Q: What does r2SCAN+rVV10 give for BiSe2 [C2/m]?
A: The κ_lat along the highest-conductivity axis (T = 300 K, r2SCAN+rVV10) is 2.0 W/(m K).

Q: What does Boltzmann equation in r2SCAN give for rhombohedral ScLiS2 [No. 166]?
A: The wave-like tunneling fraction of the lattice thermal conductivity at 300 K from the Boltzmann transport equation with r2SCAN is 3.69 %, the κL anisotropy (max/min) at 300 K from the r²SCAN phonon BTE is 2.81, the lattice thermal conductivity along the least conductive direction at 300 K (BTE, r2SCAN) is 2.42 W/(m K), the mean relative phonon linewidth at 300 K (BTE, r2SCAN) is 5.43 % and the mean κ_lat at T = 300 K obtained by solving the phonon Boltzmann equation with r2SCAN force constants is 5.35 W/(m K).

Task: estimate the r2SCAN with spin-orbit coupling, by independent particles and with the shift to HSE06's gap, at long wavelengths result for trigonal Cd3Te2S [No. 156] (gap: HSE06, wavelength: 589, thickness: 500).
Answer: static refractive index (independent-particle approximation with spin-orbit coupling) 2.62 and static birefringence Δn (IPA, with SOC) 0.023

Q: What does r2SCAN, intrinsic part, bands filled at 300 K give for tetragonal Ga3Ca5 [No. 140] (remark: without its moments)?
A: The intrinsic spin Hall conductivity calculated with r²SCAN is 50 ħ/e S/cm.

Q: What does r2SCAN+rVV10 give for monoclinic BiTl3Na2 [No. 12]?
A: The computed E_gap is 0.00 eV.

Task: estimate the r2SCAN meta-GGA result for rhombohedral Zr2CO [No. 166].
Answer: net magnetic moment μ 0.00 Bohr magnetons per atom

Task: estimate the r2SCAN meta-GGA result for TaMo7 [P4/mmm].
Answer: net magnetic moment μ 0.00 Bohr magnetons per atom

Q: What does r2SCAN meta-GGA give for cubic Ga12FeTb4 [No. 229] (remark: 4f moments left out)?
A: The net magnetic moment μ is 0.11 Bohr magnetons per atom.